Relaxed structures from a DFT study of interstitial Ge near the interface of HfO2/SiO2 on Si0.75Ge0.25(001) strained to Si

They can include metastable forms and reference structures, such as a clean host or a free molecule. Learned potentials proposed many of the starting structures, and made any amorphous part.

A periodic cell (Ge23H4Hf33O130Si100, charge -2), relaxed in r2SCAN:
290
Lattice="10.8885 0 0 0 10.8885 0 1.0626 -0.3853 38.1647" pbc="T T T"
O 2.911 2.626 0.023
O 8.324 8.091 0.124
Si 4.049 3.787 0.219
Si 9.48 9.236 0.225
Si 1.603 1.678 0.293
Si 8.898 3.523 0.332
Si 2.058 7.073 0.287
Si 7.187 6.969 0.418
Si 4.094 9.439 0.365
Si 7.43 1.716 0.485
Si 0.259 8.09 1.49
Ge 2.793 0.046 1.621
Si 8.51 0.013 1.63
Si 5.657 2.729 1.635
Ge 0.072 2.844 1.618
Si 3.056 5.452 1.608
Ge 8.234 5.325 1.728
Ge 5.598 8.176 1.667
Si 9.808 6.715 2.931
Si 4.286 1.347 2.991
Ge 1.588 4.139 3.015
Si 1.494 9.476 2.998
Ge 7.054 9.579 3.003
Si 9.778 1.337 3.092
Si 4.321 6.761 3.1
Si 6.888 4.041 3.155
Si 0.235 -0.041 4.444
Si 5.63 0.004 4.391
Ge 2.947 2.699 4.427
Si 8.35 2.688 4.411
Si 0.212 5.457 4.425
Ge 8.431 8.103 4.355
Si 2.906 8.155 4.376
Si 5.635 5.442 4.523
Si 1.581 1.318 5.819
Si 6.992 1.346 5.752
Si 4.271 4.08 5.824
Si 9.741 4.059 5.778
Si 1.559 6.81 5.757
Si 7.047 6.787 5.826
Si 4.29 9.506 5.769
Si 9.753 9.502 5.764
Ge 8.356 -0.031 7.136
Si 2.967 0 7.169
Si 0.208 2.697 7.162
Ge 5.634 2.693 7.161
Si 8.416 5.435 7.176
Ge 2.9 5.454 7.178
Ge 11.073 8.125 7.164
Si 5.664 8.158 7.171
Si 9.74 1.331 8.532
Si 4.3 1.336 8.588
Si 1.542 4.069 8.559
Ge 7.019 4.09 8.564
Si 4.323 6.784 8.557
Si 9.729 6.768 8.6
Ge 1.581 9.528 8.554
Si 7.013 9.505 8.569
Si 5.694 -0.002 9.938
Si 11.044 -0.031 9.915
Si 2.958 2.759 9.906
Si 8.367 8.15 9.946
Ge 8.373 2.66 9.965
Si 5.64 5.437 9.951
Si 11.097 5.419 9.956
Ge 2.972 8.138 9.97
Si 1.559 1.364 11.14
Si 9.71 4.085 11.296
Si 1.569 6.767 11.339
Si 6.991 6.799 11.292
Si 4.378 9.534 11.298
Si 7.01 1.305 11.406
Si 4.318 4.081 11.364
Si 9.701 9.515 11.354
Ge 2.963 0.077 12.519
Ge 11.063 2.627 12.555
Ge 8.338 5.448 12.698
Si 2.987 5.5 12.715
Si 11.102 8.149 12.687
Si 8.347 -0.058 12.807
Si 5.668 2.699 12.77
Ge 5.689 8.164 12.757
Ge 1.573 4.038 13.897
Si 1.649 9.566 13.89
Si 4.295 1.3 14.089
Si 9.774 1.288 14.08
Si 9.75 6.816 14.086
Si 6.991 4.075 14.167
Si 4.242 6.884 14.198
Ge 7.046 9.495 14.363
Si 2.648 2.471 15.242
Si 10.926 5.182 15.236
Si 0.552 0.152 15.31
Si 8.719 2.948 15.324
Si 3.262 8.743 15.365
Si 5.058 10.383 15.406
Si 5.85 5.733 15.451
Si 8.259 7.803 15.628
O 1.576 1.348 15.771
O 9.829 4.072 15.823
O 7.074 6.717 15.92
H 0.801 5.795 16.346
O 3.074 3.275 16.594
O 8.17 2.188 16.671
O 11.191 10.225 16.726
H 5.292 -0.075 16.817
O 2.483 8.63 16.849
O 5.119 5.381 16.874
O 8.908 8.059 17.129
Si 1.282 9.346 17.693
Si 2.599 3.362 18.132
O 6.478 3.54 18.09
Si 7.863 2.705 18.168
O 10.034 5.894 18.177
O 1.073 3.957 18.253
Si 5.313 4.644 18.285
Si 9.792 7.486 18.366
O 11.227 8.232 18.4
O 9.231 3.45 18.674
O 2.688 1.889 18.769
O 3.827 4.208 18.807
Si 10.507 4.474 18.819
O 1.958 10.25 18.859
O 7.459 1.478 19.117
O 5.938 5.583 19.454
Si 2.061 0.744 19.701
O 9.007 7.736 19.797
O 11.446 1.268 20.058
O 6.659 10.068 20.15
Si 7.527 0.541 20.416
O 10.729 4.726 20.392
O 9.121 0.251 20.616
Si 6.381 5.198 20.967
O 2.915 0.568 21.057
Si 10.381 1.035 21.226
O 7.825 4.538 21.239
Si 9.196 7.998 21.389
Hf 5.986 8.806 21.489
O 5.276 4.169 21.602
O 6.381 6.67 21.67
O 7.067 1.221 21.799
O 3.241 5.765 21.834
O 10.366 8.96 21.75
Hf 9.71 4.47 21.997
O 4.127 8.238 22.004
O 10.023 2.423 22.062
O 9.32 6.588 22.243
O 7.857 8.578 22.217
O 2.846 3.15 22.331
O 1.535 7.699 22.325
Si 3.881 4.374 22.36
O 11.031 0.288 22.51
Si 3.006 7.2 22.53
O 5.381 10.289 22.738
Hf 3.146 1.045 22.967
O 11.283 4.823 23.309
Hf 0.684 9.246 23.295
Hf 7.579 6.657 23.496
O 2.576 9.959 23.456
Hf 6.579 0.866 23.693
O 4.91 1.98 23.732
O 1.577 1.824 23.899
O 3.833 4.611 24.017
O 6.459 5.032 23.975
Hf 10.425 1.551 24.131
O 8.85 4.883 24.114
O 8.401 2 24.16
O 3.347 7.23 24.204
O 5.872 7.644 24.181
Hf 1.836 3.838 24.342
Hf 4.428 9.224 24.305
O 11.453 7.847 24.831
Hf 10.423 6.05 24.897
O 8.724 7.478 24.944
O 10.625 10.611 24.9
Hf 5.03 5.949 25.141
O 6.21 10.171 25.054
O 3.708 0.357 25.204
Hf 7.486 3.625 25.169
O 10.987 3.091 25.42
O 1.373 5.501 25.626
O 6.573 1.697 25.7
Hf 4.524 2.223 25.863
O 2.699 3.033 26.072
O 5.577 4.039 26.086
Hf 2.147 7.337 26.184
O 3.707 8.793 26.202
O 6.686 6.31 26.471
O 3.75 6.044 26.665
O 8.585 9.798 26.685
O 9.784 6.027 26.767
Hf 6.794 -0.205 26.92
Hf 8.29 7.62 26.944
O 1.441 0.796 27
O 1.274 9.144 27.035
Hf 10.505 10.439 26.961
O 7.986 3.791 27.054
Hf 3.009 10.502 27.075
O 9.906 1.474 27.19
Hf 0.927 2.735 27.33
O 4.696 0.915 27.499
O 6.475 8.85 27.709
Hf 6.502 4.951 28.044
O 1.947 6.935 28.236
O 9.967 7.982 28.175
O 7.259 1.171 28.348
O 10.376 3.947 28.349
Hf 8.866 2.528 28.541
O 2.221 3.821 28.481
O 4.888 3.732 28.612
Hf 3.381 5.487 28.66
O 8.013 6.211 28.691
Hf 9.943 5.882 28.916
O 5.214 6.434 29
O 2.751 9.785 29.043
O 10.608 10.363 29.032
Hf 0.827 8.542 29.146
Hf 5.584 1.923 29.353
O 0.896 1.899 29.483
O 7.288 3.509 29.547
Hf 5.734 8.377 29.532
O 5.404 10.552 29.827
O 3.702 1.565 30.016
O 11.059 6.962 30.266
O 9.267 1.921 30.428
Hf 2.318 2.999 30.367
O 2.883 5.132 30.536
O 7.353 8.215 30.496
Hf 10.883 0.517 30.748
Hf 3.598 10.445 30.7
O 9.512 4.718 30.861
O 4.37 8.531 31.021
O 0.877 9.389 31.049
O 5.818 2.563 31.371
Hf 7.9 3.275 31.561
O 1.914 0.903 31.738
O 1.003 3.718 31.808
Si 10.522 4.537 32.106
Si 7.677 8.416 32.068
O 3.467 3.407 32.235
O 7.036 4.967 32.211
O 9.137 7.861 32.34
Hf 11.133 7.896 32.312
O 9.841 0.096 32.408
O 2.357 7.236 32.385
O 7.421 9.965 32.419
Hf 2.473 5.209 32.617
O 7.756 1.698 32.734
Si 4.806 2.624 32.66
O 11.188 5.837 32.784
O 3.146 9.88 32.842
O 4.24 1.115 32.934
O 6.458 7.617 32.88
Si 8.366 0.248 33.05
O 4.683 5.977 33.074
Hf 4.023 7.998 33.067
Si 2.7 0.533 33.164
O 9.634 3.623 33.156
Si 6.331 5.965 33.234
O 5.449 3.308 33.989
O 11.166 8.72 34.102
O 1.902 0.898 34.459
O 2.434 5.252 34.563
O 7.135 5.882 34.646
O 8.226 0.04 34.664
Si 9.852 3.395 34.842
O 3.402 7.705 34.917
O 11.322 2.767 35.097
O 8.613 2.508 35.344
O 3.497 2.512 35.414
O 9.553 4.885 35.387
O 9.259 7.441 35.393
Si 5.094 2.755 35.519
Si 10.745 8.129 35.542
O 6.115 1.473 35.613
Si 8.442 6.057 35.618
Si 2.48 6.522 35.566
Si 7.726 1.188 35.694
Si 1.903 2.06 35.695
O 11.851 6.995 35.889
H 1.834 3.39 36.773
O 5.474 3.723 36.779
O 10.79 9.193 36.787
O 1.947 1.026 36.991
O 3.044 5.974 36.972
O 7.825 5.997 37.112
O 8.051 0.702 37.186
H 5.818 9.657 37.341
Ge 11.926 4.336 37.939
O 4.055 7.963 38.023

A periodic cell (Ge23H4Hf33O130Si100), relaxed in HSE06:
290
Lattice="10.8885 0 0 0 10.8885 0 1.0626 -0.3853 38.1647" pbc="T T T"
Si 8.331 3.58 0.024
O 2.85 2.74 0.077
Si 4.054 3.827 0.24
Ge 10.29 4.761 0.216
O 8.317 8.154 0.158
Si 9.507 9.253 0.211
Si 2.024 7.051 0.305
Si 4.049 9.438 0.329
Si 1.579 1.769 0.367
Si 7.169 7.047 0.419
Si 7.305 1.562 0.505
Si 0.255 8.11 1.51
Ge 2.779 0.071 1.595
Si 8.539 0.008 1.654
Si 5.602 2.683 1.66
Ge 0.094 2.914 1.737
Si 3.09 5.487 1.65
Ge 5.577 8.235 1.67
Ge 8.262 5.444 1.771
Si 4.247 1.344 3.022
Si 9.826 6.793 2.998
Si 1.49 9.512 2.996
Ge 7.054 9.601 3.019
Si 9.76 1.392 3.095
Si 6.904 4.035 3.113
Ge 1.645 4.178 3.07
Si 4.337 6.813 3.114
Si 0.233 0.017 4.426
Si 5.626 0.028 4.403
Si 8.348 2.72 4.429
Si 0.234 5.489 4.442
Si 2.908 8.2 4.381
Ge 8.426 8.153 4.398
Ge 2.965 2.726 4.459
Si 5.663 5.465 4.493
Si 1.57 1.359 5.83
Si 6.98 1.377 5.763
Si 4.296 4.123 5.822
Si 9.742 4.098 5.782
Si 7.045 6.812 5.833
Si 1.567 6.861 5.766
Si 4.288 9.538 5.783
Si 9.753 9.569 5.772
Ge 8.356 0.018 7.149
Si 2.965 0.037 7.174
Si 0.202 2.733 7.173
Ge 5.638 2.73 7.171
Ge 2.911 5.493 7.171
Si 8.421 5.471 7.179
Si 5.659 8.183 7.172
Ge 11.078 8.179 7.165
Si 9.736 1.377 8.543
Si 1.546 4.108 8.549
Si 4.295 1.376 8.586
Ge 7.022 4.124 8.565
Si 4.321 6.821 8.56
Si 9.731 6.817 8.59
Si 7.009 9.535 8.56
Ge 1.581 9.569 8.56
Si 5.691 0.03 9.93
Si 11.04 0.006 9.916
Si 2.95 2.798 9.9
Si 11.1 5.458 9.942
Si 8.364 8.189 9.94
Ge 8.368 2.701 9.973
Si 5.638 5.47 9.951
Ge 2.97 8.176 9.97
Si 1.556 1.402 11.131
Si 9.713 4.126 11.288
Si 1.563 6.806 11.331
Si 6.988 6.837 11.285
Si 4.38 9.569 11.293
Si 6.998 1.34 11.401
Si 4.311 4.115 11.357
Si 9.697 9.546 11.352
Ge 2.961 0.114 12.506
Ge 11.062 2.665 12.545
Si 2.983 5.538 12.702
Ge 8.336 5.484 12.689
Ge 5.689 8.195 12.75
Si 11.095 8.181 12.678
Si 8.337 -0.025 12.797
Si 5.658 2.731 12.761
Ge 1.57 4.077 13.884
Si 1.647 9.596 13.867
Si 4.288 1.333 14.078
Si 9.768 1.32 14.059
Si 6.984 4.107 14.148
Si 9.742 6.854 14.076
Si 4.242 6.914 14.184
Ge 7.038 9.523 14.351
Si 2.639 2.501 15.229
Si 10.912 5.211 15.223
Si 0.546 0.175 15.287
Si 8.704 2.97 15.309
Si 3.259 8.771 15.342
Si 5.845 5.757 15.444
Si 5.054 10.415 15.393
Si 8.252 7.832 15.628
O 1.565 1.374 15.725
O 9.808 4.102 15.777
O 7.065 6.748 15.882
H 0.78 5.814 16.339
O 8.162 2.203 16.647
O 3.055 3.295 16.58
O 11.192 10.245 16.692
H 5.29 -0.047 16.802
O 2.476 8.653 16.813
O 5.128 5.394 16.863
O 8.899 8.07 17.123
Si 1.278 9.366 17.666
Si 7.857 2.713 18.149
Si 2.585 3.382 18.121
O 6.465 3.534 18.06
O 1.065 3.982 18.235
O 10.042 5.915 18.167
Si 5.312 4.643 18.271
Si 9.793 7.502 18.359
O 11.222 8.255 18.366
O 9.219 3.475 18.631
O 2.665 1.909 18.751
O 3.822 4.219 18.781
Si 10.498 4.489 18.805
O 1.962 10.268 18.821
O 7.471 1.49 19.106
O 5.941 5.566 19.445
Si 2.052 0.753 19.676
O 9.019 7.746 19.79
O 11.435 1.252 20.043
O 6.655 10.071 20.126
Si 7.521 0.542 20.4
O 10.706 4.714 20.378
O 9.111 0.247 20.612
O 2.911 0.572 21.024
Si 6.368 5.183 20.961
Si 10.377 1.021 21.214
O 7.807 4.528 21.247
Si 9.186 7.981 21.387
Hf 5.985 8.792 21.448
O 5.26 4.161 21.591
O 6.36 6.654 21.662
O 7.051 1.209 21.784
O 3.231 5.759 21.829
O 10.342 8.941 21.782
Hf 9.697 4.455 21.986
O 4.143 8.225 22.042
O 10.02 2.404 22.056
O 9.303 6.567 22.23
O 7.836 8.551 22.196
O 2.836 3.147 22.329
O 1.546 7.707 22.308
Si 3.87 4.369 22.352
O 11.035 0.274 22.494
Si 3.004 7.188 22.53
O 5.404 10.253 22.729
Hf 3.12 1.034 22.933
O 11.262 4.8 23.308
Hf 0.688 9.233 23.291
O 2.585 9.956 23.442
Hf 7.561 6.628 23.484
Hf 6.564 0.846 23.674
O 4.876 1.933 23.728
O 1.57 1.818 23.88
O 3.825 4.598 24.006
O 6.455 5.003 23.985
Hf 10.423 1.54 24.108
O 8.839 4.859 24.104
O 8.392 1.979 24.157
O 3.336 7.208 24.202
O 5.867 7.601 24.208
Hf 1.829 3.827 24.335
Hf 4.433 9.189 24.281
O 11.448 7.823 24.818
Hf 10.41 6.028 24.886
O 8.713 7.432 24.942
O 10.627 10.608 24.892
O 6.208 10.152 25.044
Hf 5.027 5.912 25.149
O 3.699 0.329 25.223
Hf 7.484 3.602 25.173
O 10.989 3.06 25.418
O 1.361 5.48 25.612
O 6.559 1.672 25.68
Hf 4.522 2.184 25.863
O 2.699 3.002 26.049
O 5.57 4.002 26.091
Hf 2.142 7.311 26.167
O 3.694 8.77 26.18
O 6.685 6.26 26.489
O 3.738 6.02 26.665
O 8.597 9.757 26.679
O 9.776 5.989 26.764
Hf 6.815 -0.25 26.904
Hf 8.288 7.57 26.94
Hf 10.515 10.42 26.946
O 1.443 0.767 27.015
O 1.267 9.113 27.028
O 7.971 3.743 27.068
Hf 3.007 10.465 27.065
O 9.915 1.448 27.2
Hf 0.922 2.703 27.317
O 4.677 0.894 27.502
O 6.486 8.819 27.708
Hf 6.497 4.907 28.055
O 1.927 6.891 28.222
O 9.962 7.921 28.18
O 7.244 1.132 28.335
O 10.369 3.904 28.365
Hf 8.857 2.486 28.538
O 2.226 3.773 28.476
O 4.894 3.674 28.628
Hf 3.364 5.456 28.648
O 8.016 6.156 28.703
Hf 9.947 5.848 28.902
O 5.201 6.39 28.999
O 2.757 9.711 29.025
O 10.609 10.316 29.025
Hf 0.82 8.499 29.133
Hf 5.579 1.87 29.36
O 0.901 1.86 29.518
Hf 5.747 8.329 29.533
O 7.284 3.455 29.567
O 5.388 10.485 29.802
O 3.711 1.505 30.052
O 11.052 6.924 30.27
O 9.246 1.85 30.424
Hf 2.335 2.964 30.364
O 2.868 5.098 30.528
O 7.364 8.187 30.504
Hf 10.879 0.472 30.738
Hf 3.59 10.366 30.675
O 9.533 4.615 30.95
O 4.396 8.48 31.037
O 0.895 9.347 31.038
O 5.844 2.477 31.405
Hf 7.914 3.228 31.554
O 1.93 0.842 31.759
O 1.056 3.67 31.843
Si 7.703 8.404 32.065
O 3.507 3.387 32.205
Si 10.573 4.466 32.166
O 7.066 4.911 32.242
Hf 11.154 7.849 32.297
O 9.164 7.858 32.341
O 9.869 0.081 32.431
O 2.39 7.205 32.408
O 7.448 9.957 32.406
Hf 2.51 5.181 32.613
Si 4.818 2.595 32.671
O 7.814 1.702 32.804
O 11.23 5.796 32.79
O 3.206 9.84 32.846
O 6.503 7.591 32.892
O 4.232 1.121 33.043
Si 8.392 0.228 33.057
Si 2.728 0.47 33.149
O 4.729 5.953 33.079
Hf 4.056 7.952 33.094
Si 6.374 5.942 33.237
O 9.78 3.55 33.282
O 5.407 3.314 34.01
O 11.208 8.689 34.093
O 1.903 0.778 34.465
O 2.473 5.205 34.571
O 8.214 -0.012 34.667
O 7.176 5.856 34.653
Si 9.97 3.373 34.938
O 3.446 7.629 34.956
O 11.508 2.874 35.296
O 9.309 7.411 35.388
O 8.851 2.347 35.485
O 3.476 2.514 35.501
Si 5.1 2.771 35.533
O 9.544 4.834 35.479
Si 10.791 8.103 35.526
O 6.179 1.54 35.618
Si 1.951 1.926 35.62
Si 8.464 6.055 35.629
Si 2.496 6.457 35.588
Si 7.765 1.133 35.708
O 11.874 6.963 35.892
O 5.457 3.737 36.799
O 10.835 9.173 36.778
O 2.959 5.896 37.038
O 1.871 1.216 37.07
O 7.811 6.1 37.112
O 7.945 0.56 37.202
H 5.753 9.627 37.285
H 8.189 3.834 37.589
O 4.024 7.931 38.036

A periodic cell (Ge23H4Hf33O130Si100, charge -1, net moment 1 μB), relaxed in HSE06:
290
Lattice="10.8885 0 0 0 10.8885 0 1.0626 -0.3853 38.1647" pbc="T T T"
O 2.909 2.623 0.064
Si 4.047 3.781 0.233
O 8.322 8.085 0.164
Si 9.478 9.226 0.238
Si 1.602 1.674 0.31
Si 2.043 7.064 0.291
Si 8.953 3.514 0.377
Si 7.191 6.955 0.432
Si 4.085 9.425 0.366
Si 7.444 1.72 0.495
Si 0.255 8.083 1.502
Ge 2.797 0.04 1.627
Si 8.51 0.005 1.641
Si 5.662 2.726 1.645
Si 3.044 5.445 1.615
Ge 0.061 2.801 1.668
Ge 5.586 8.157 1.671
Ge 8.246 5.316 1.75
Si 9.808 6.714 2.94
Si 4.289 1.343 2.992
Ge 1.574 4.141 3.015
Si 1.495 9.467 3.002
Ge 7.038 9.572 3.001
Si 9.771 1.303 3.123
Si 4.313 6.746 3.107
Si 6.885 4.039 3.168
Ge 8.422 8.1 4.349
Si 5.621 -0.002 4.393
Ge 2.939 2.698 4.413
Si 8.347 2.68 4.414
Si 0.205 5.452 4.43
Si 2.904 8.148 4.375
Si 5.627 5.435 4.53
Si 0.236 10.824 4.457
Si 1.578 1.316 5.814
Si 6.987 1.335 5.752
Si 4.259 4.074 5.821
Si 9.734 4.053 5.777
Si 1.556 6.807 5.755
Si 7.04 6.787 5.824
Si 4.283 9.5 5.769
Si 9.743 9.487 5.769
Ge 8.354 -0.037 7.135
Si 2.963 -0.004 7.165
Si 0.205 2.693 7.158
Ge 5.626 2.683 7.153
Ge 2.893 5.449 7.175
Si 8.411 5.432 7.169
Ge 11.067 8.115 7.166
Si 5.659 8.154 7.165
Si 9.736 1.331 8.524
Ge 7.007 4.085 8.549
Si 4.316 6.785 8.547
Ge 1.571 9.526 8.545
Si 4.291 1.333 8.582
Si 1.534 4.066 8.552
Si 9.721 6.763 8.595
Si 7.005 9.5 8.561
Si 5.689 -0.005 9.93
Si 11.037 -0.033 9.906
Si 2.947 2.758 9.896
Si 5.631 5.435 9.941
Si 11.091 5.414 9.948
Si 8.359 8.15 9.937
Ge 8.364 2.662 9.953
Ge 2.965 8.141 9.96
Si 1.55 1.363 11.125
Si 9.702 4.082 11.285
Si 1.56 6.771 11.325
Si 6.981 6.799 11.278
Si 4.373 9.534 11.287
Si 9.695 9.511 11.345
Si 6.999 1.309 11.395
Si 4.307 4.081 11.35
Ge 2.957 0.08 12.505
Ge 11.057 2.627 12.542
Ge 8.329 5.449 12.684
Si 2.981 5.506 12.698
Ge 5.684 8.162 12.743
Si 11.095 8.15 12.674
Si 8.338 -0.056 12.792
Si 5.658 2.702 12.755
Ge 1.565 4.046 13.877
Si 1.642 9.566 13.871
Si 4.286 1.306 14.073
Si 9.764 1.29 14.062
Si 6.978 4.078 14.149
Si 9.738 6.823 14.068
Si 4.237 6.887 14.183
Ge 7.035 9.492 14.341
Si 2.639 2.477 15.226
Si 10.909 5.183 15.214
Si 0.546 0.154 15.289
Si 8.702 2.946 15.307
Si 3.259 8.748 15.344
Si 5.845 5.737 15.441
Si 5.056 10.389 15.386
Si 8.253 7.807 15.621
O 1.568 1.35 15.729
O 9.806 4.076 15.778
O 7.07 6.721 15.888
H 0.775 5.788 16.331
O 3.053 3.277 16.578
O 8.163 2.19 16.655
O 11.195 10.233 16.702
H 5.294 -0.077 16.796
O 2.486 8.647 16.826
O 5.123 5.385 16.863
O 8.903 8.058 17.116
Si 1.284 9.358 17.673
Si 2.588 3.372 18.118
O 6.476 3.541 18.066
Si 7.863 2.713 18.152
O 1.07 3.978 18.241
O 10.042 5.91 18.172
Si 5.314 4.642 18.273
Si 9.795 7.499 18.356
O 11.228 8.245 18.37
O 9.227 3.47 18.637
O 2.664 1.901 18.753
O 3.826 4.207 18.781
Si 10.503 4.487 18.808
O 1.957 10.262 18.836
O 7.468 1.495 19.113
O 5.936 5.571 19.446
Si 2.049 0.751 19.684
O 9.024 7.758 19.788
O 11.433 1.257 20.049
O 6.65 10.086 20.139
Si 7.519 0.555 20.41
O 10.71 4.719 20.381
O 9.109 0.262 20.623
O 2.907 0.583 21.036
Si 6.37 5.203 20.964
Si 10.375 1.038 21.223
O 7.81 4.547 21.248
Si 9.193 8.001 21.383
Hf 5.982 8.812 21.468
O 5.262 4.185 21.6
O 6.366 6.677 21.658
O 7.05 1.229 21.79
O 3.232 5.783 21.835
O 10.35 8.96 21.779
Hf 9.7 4.475 21.992
O 4.134 8.249 22.019
O 10.022 2.425 22.059
O 9.308 6.587 22.227
O 7.845 8.572 22.197
O 2.841 3.169 22.334
O 1.543 7.724 22.323
Si 3.871 4.394 22.359
O 11.031 0.294 22.505
Si 3.006 7.215 22.534
O 5.395 10.283 22.741
Hf 3.125 1.056 22.943
O 11.264 4.824 23.312
Hf 0.687 9.257 23.3
Hf 7.57 6.66 23.485
O 2.584 9.977 23.451
Hf 6.566 0.874 23.683
O 4.88 1.964 23.732
O 1.573 1.841 23.883
O 3.826 4.628 24.012
O 6.459 5.039 23.982
Hf 10.425 1.565 24.121
O 8.843 4.89 24.108
O 8.395 2.007 24.159
O 3.345 7.244 24.205
O 5.87 7.64 24.193
Hf 1.83 3.853 24.342
Hf 4.432 9.227 24.301
O 11.451 7.855 24.831
Hf 10.415 6.058 24.893
O 8.719 7.466 24.94
O 10.628 10.633 24.9
Hf 5.031 5.947 25.149
O 6.216 10.184 25.051
O 3.706 0.355 25.225
Hf 7.485 3.634 25.176
O 10.994 3.088 25.421
O 1.367 5.511 25.615
O 6.564 1.706 25.683
Hf 4.526 2.216 25.869
O 2.704 3.031 26.053
O 5.573 4.035 26.082
Hf 2.148 7.341 26.181
O 3.7 8.802 26.196
O 6.686 6.303 26.483
O 3.745 6.05 26.665
O 8.6 9.792 26.685
O 9.779 6.03 26.765
Hf 6.821 -0.206 26.914
Hf 8.297 7.608 26.945
O 1.448 0.797 27.009
O 1.277 9.148 27.041
Hf 10.519 10.453 26.96
O 7.975 3.787 27.065
Hf 3.009 10.498 27.087
O 9.916 1.481 27.204
Hf 0.927 2.734 27.333
O 4.686 0.926 27.502
O 6.481 8.867 27.713
Hf 6.506 4.953 28.058
O 1.947 6.933 28.232
O 9.97 7.963 28.183
O 7.253 1.177 28.338
O 10.376 3.947 28.351
Hf 8.866 2.531 28.549
O 2.231 3.812 28.479
O 4.903 3.725 28.617
Hf 3.378 5.487 28.657
O 8.017 6.211 28.695
Hf 9.948 5.885 28.92
O 5.208 6.439 29.001
O 10.615 10.356 29.028
Hf 0.827 8.539 29.148
O 2.761 9.777 29.051
Hf 5.589 1.92 29.368
O 0.9 1.899 29.498
Hf 5.743 8.383 29.539
O 7.292 3.502 29.564
O 5.402 10.552 29.823
O 3.711 1.564 30.032
O 11.064 6.959 30.269
O 9.262 1.907 30.429
Hf 2.324 3 30.372
O 2.88 5.123 30.531
O 7.357 8.229 30.508
Hf 10.882 0.51 30.749
Hf 3.604 10.445 30.708
O 9.527 4.697 30.885
O 4.391 8.542 31.035
O 0.869 9.384 31.048
O 5.833 2.546 31.39
Hf 7.912 3.268 31.575
O 1.918 0.891 31.748
O 1.024 3.717 31.822
Si 10.543 4.527 32.123
Si 7.693 8.421 32.076
O 3.486 3.414 32.229
O 7.051 4.954 32.239
O 9.151 7.865 32.337
Hf 11.143 7.891 32.316
O 9.852 0.099 32.416
O 2.377 7.237 32.391
O 7.439 9.965 32.44
Hf 2.49 5.213 32.617
Si 4.81 2.62 32.668
O 7.781 1.7 32.756
O 11.209 5.834 32.781
O 3.159 9.879 32.845
O 4.234 1.119 32.948
O 6.483 7.614 32.889
Si 8.383 0.249 33.065
O 4.707 5.986 33.087
Hf 4.041 7.998 33.076
Si 2.703 0.525 33.169
O 9.673 3.616 33.186
Si 6.353 5.968 33.248
O 5.438 3.296 34.006
O 11.168 8.705 34.113
O 1.909 0.884 34.468
O 2.449 5.267 34.563
O 8.241 0.041 34.679
O 7.153 5.885 34.662
Si 9.881 3.39 34.866
O 3.423 7.712 34.927
O 11.355 2.772 35.142
O 3.5 2.497 35.448
O 8.655 2.494 35.374
O 9.565 4.872 35.415
O 9.278 7.425 35.418
Si 5.098 2.743 35.532
O 6.137 1.479 35.626
Si 8.457 6.047 35.634
Si 2.499 6.53 35.566
Si 10.758 8.12 35.555
Si 7.746 1.188 35.705
Si 1.915 2.032 35.703
O 11.875 7.003 35.907
H 1.871 3.389 36.835
O 5.468 3.707 36.798
O 10.79 9.178 36.806
O 1.948 1.024 37.01
O 3.05 5.973 36.976
O 7.838 5.985 37.127
O 8.058 0.711 37.203
H 5.809 9.634 37.34
Ge 1.07 4.356 37.939
O 4.031 7.961 38.045
